First-principles data

When triclinic Ag₂ZnBr₂I₂ [P1] is calculated with LDA, the atomic volume is 29 A^3/atom.
We ran PBEsol on trigonal Na₂IrF₆ [P3̄1m] (-0.5% biaxial strain in the (0001) plane) and found that its atomic volume is 13 A^3/atom.
When rhombohedral Ru₃Ni₂ [R3̄m] is calculated with MACE-MPA-0 (machine-learned potential) (remark: without LO-TO splitting), the maximum zone-center phonon frequency (no LO-TO splitting) is 238 cm^-1.
When tetragonal Ir₃Co₄Pt [P4mm] is calculated with PBEsol+DMFT, the highest long-lived on-site d-electron moment in the paramagnetic (PM) phase is 1.119 μB, the largest instantaneous d-shell magnetic moment is 1.719 μB and the quasiparticle mass enhancement is 2.144.
We ran r2SCAN on tetragonal In₄AlP₃Sb₂ [I4̄m2] and found that its bulk modulus B is 60 GPa.
When cubic ErOs₂ [Fd3̄m] is calculated with PBEsol, the ρ is 17.54 g/cc, the avg. NN distance r_NN is 2.788 Å, the unit-cell edge length a is 7.457 Å and the avg. NN distance at the Er site (16 neighbors) is 3.126 Å.
As measured, Ar (solid) has a band gap of 14.15 eV (20 K, from exciton series limit, vacuum ultraviolet reflectance). We ran PBEsol+D3(BJ) on body-centered cubic Ar and found that its calculated electronic band gap is 8.6 eV.
When BaCa2Cu2Ga2 [R-3m] is calculated with PBEsol, the atomic volume is 26 A^3/atom.
When monoclinic ZnCu₂SiTe₃S [Pc] is calculated with MACE-MPA-0 (machine-learned potential), the formation energy is -0.3 eV atom⁻¹.
In the lab, NbP2 (C2/m) shows a density of 5.392 g/cm³ (X-ray). We ran r2SCAN on hexagonal NbP₂ [P6/mmm] and found that its ρ is 5.802 g/cc, its avg. NN distance r_NN is 2.531 Å, its unit-cell edge length a is 4.135 Å, its c is 2.994 Å and its avg. NN distance at the P site (3 neighbors) is 2.387 Å.
When monoclinic H₈NC₃Cl [P2₁/c] is calculated with vdW-DF3-opt2, the calculated smallest direct gap is 5.436 eV.
We ran BEEF-vdW on rhombohedral VMoS₂Se₂ [R3m] and found that its density of states within about 0.2 eV of the Fermi energy is 0.235 states/eV per atom, its spin polarization ratio near the Fermi energy is -64.75 % and its maximum atom-resolved spin moment is 0.826 μB.
We ran HSE06 on Ca2HgO3 [P-3m1] and found that its calculated electronic band gap is 2.5 eV.
When monoclinic BaMg₂Si₂O₇ [C2/c] is calculated with DD-r²SCANH, the calculated electronic band gap is 8.6 eV.
When tetragonal CoNi₅Ir [I4mm] is calculated with PET-OMat-S (machine-learned potential), the atomic volume is 11 A^3/atom.
When Zr2Ti3Ge4 [P21/c] (at 4 GPa) is calculated with r2SCAN, the density of states within about 0.4 eV of the Fermi energy is 0.569 states/eV per atom.
When antiperovskite Co₃CuN is calculated with HSE06, the atomic volume is 11 A^3/atom.
When Zr8CuNiGa2 [P422] is calculated with r2SCAN, the density of states within about 0.4 eV of the Fermi energy is 1.160 states/eV per atom.
When cubic Ti₃Cu [Pm3̄m] (+1% biaxial strain in the (110) plane) is calculated with LDA, the density of states within about 0.2 eV of the Fermi energy is 1.625 states/eV per atom, the average Fermi velocity is 1.704 10⁵ m/s, the strain-induced change in total energy is 0.455 meV/atom and the avg. in-plane stress (+ = tension) is 0.787 GPa.
When V5Pd [C2/m] is calculated with PBEsol, the atomic volume is 13 A^3/atom.
We ran TASK on rhombohedral Rb₂CaSe₂O₈ [R3̄m] (-2.25% biaxial strain in the (0001) plane) and found that its calculated smallest direct gap is 5.933 eV.
When monoclinic LuTaSe₄ [P2/c] (+3.6% shear strain between [001] and [010]) is calculated with r2SCAN, the calculated smallest direct gap is 0.889 eV.
When monoclinic Sn₄SSe₃ [C2/m] is calculated with PBEsol, the formation energy is -0.4 eV atom⁻¹.
When rhombohedral Ca₄N₂BrI [R3̄m] is calculated with DD-r²SCANH, the calculated smallest direct gap is 4.065 eV.